We ran PBEsol on the (110) surface of TiNb2Mo in Fm-3m (4.5 Å film) and found that its γ_surf is 2.35 J m⁻².
We ran HSEsol on a (1 0 0)-oriented surface of tetragonal Pb3Sn2SSe4 in I4/mmm, #139 (6.4 Å film) (remark: doubtful: it includes the strain energy of another functional's geometry) and found that its γ_surf is 0.57 J m⁻².
We ran PBEsol on a (1 0 0)-oriented surface of tetragonal IrCo5Ni in I4mm, #107 (3.8 Å film) and found that its γ_surf is 2.83 J m⁻².
When a (1 0 0)-oriented surface of tetragonal CaNiGe in P4/nmm, #129 (8.3 Å film) is calculated with PBEsol, the γ_surf is 1.01 J m⁻².
We ran vdW-DF-cx on a (0 1 0)-oriented surface of orthorhombic InBi in Pmmn, #59 (14.1 Å film) (remark: doubtful: it includes the strain energy of another functional's geometry) and found that its γ_surf is 0.59 J m⁻².
When a (11-20)-oriented surface of rhombohedral CdSnCl6 in R-3, #148 (9.4 Å film) is calculated with PBEsol, the γ_surf is 0.22 J m⁻².
We ran r2SCAN on a (1 1 0)-oriented surface of tetragonal BaCuAs in I41md, #109 (7.8 Å film) and found that its γ_surf is 0.62 J m⁻².
We ran WC on a (0 0 1)-oriented surface of monoclinic Y2Al3Si2 in C2/m, #12 (19.3 Å film) (remark: doubtful: it includes the strain energy of another functional's geometry) and found that its γ_surf is 1.37 J m⁻².
When a (1 0 0)-oriented surface of monoclinic Sr3Cu2Ga7 in C2/m, #12 (13.7 Å film) is calculated with HSE06 (remark: doubtful: it includes the strain energy of another functional's geometry), the γ_surf is 0.70 J m⁻².
When the (10-10) surface of TaAgS2 in P63/mmc (14.2 Å film) is calculated with SevenNet-l3i5 (machine-learned potential), the γ_surf is 0.87 J m⁻².
We ran WC on a (11-20)-oriented surface of trigonal V4Cr2Mn3 in P-3m1, #164 (8.0 Å film) (remark: doubtful: it includes the strain energy of another functional's geometry) and found that its γ_surf is 3.48 J m⁻².
When a (1 0 0)-oriented surface of monoclinic NaAgF2 in C2/m, #12 (10.9 Å film) is calculated with PBEsol, the γ_surf is 0.20 J m⁻².
We ran HSE06 on a (1 0 0)-oriented surface of orthorhombic NiBi in Cmcm, #63 (5.5 Å film) (remark: doubtful: it includes the strain energy of another functional's geometry) and found that its γ_surf is 0.73 J m⁻².
When a (1 0 0)-oriented surface of tetragonal YZnNiGe2 in I-4m2, #119 (6.0 Å film) is calculated with LDA (remark: doubtful: it includes the strain energy of another functional's geometry), the γ_surf is 1.54 J m⁻².
We ran SevenNet-0 (machine-learned potential) on a (1 1 0)-oriented surface of tetragonal Ti3RhZn2 in P4mm, #99 (8.8 Å film) and found that its γ_surf is 1.37 J m⁻².
We ran r2SCAN on a (1 0 0)-oriented surface of tetragonal Nb2MoGa2 in P4/mbm, #127 (6.7 Å film) and found that its γ_surf is 2.59 J m⁻².
We ran HSE06 on a (1 0 1)-oriented surface of tetragonal CuAl5 in P4/mmm, #123 (5.4 Å film) (remark: doubtful: it includes the strain energy of another functional's geometry) and found that its γ_surf is 1.05 J m⁻².
When a (1 0 0)-oriented surface of triclinic Sc3AuO6 in P-1, #2 (6.4 Å film) is calculated with r2SCAN, the γ_surf is 1.43 J m⁻².
We ran PBEsol on a (1 0 0)-oriented surface of tetragonal NdSF in P4/nmm, #129 (9.7 Å film) and found that its γ_surf is 0.80 J m⁻².
When a (11-20)-oriented surface of trigonal TaTi2C3 in P-3m1, #164 (9.2 Å film) is calculated with SevenNet-0 (machine-learned potential), the γ_surf is 3.17 J m⁻².
We ran PBEsol on a (11-20)-oriented surface of rhombohedral MgPbS2 in R-3m, #166 (9.7 Å film) and found that its γ_surf is 0.66 J m⁻².
When a (11-20)-oriented surface of trigonal GaAl3AsSb3 in P3m1, #156 (6.4 Å film) is calculated with LDA (remark: doubtful: it includes the strain energy of another functional's geometry), the γ_surf is 0.65 J m⁻².
When a (1 0 0)-oriented surface of tetragonal LaRhSn3 in I4mm, #107 (4.7 Å film) is calculated with PBEsol, the γ_surf is 0.91 J m⁻².
We ran PBEsol on a (1 1 0)-oriented surface of cubic TiVMoPt in F-43m, #216 (6.5 Å film) and found that its γ_surf is 2.55 J m⁻².